crystal; space group; case; method; remark; triply degenerate eigenvalue of the elastic dipole tensor (> 0 for dilatation of the crystal) [eV]
gold (Au); #225; point defect N(i), lowest-energy state along the hop path; RPBE; the same calculation in PBEsol missed its lab check; 11.1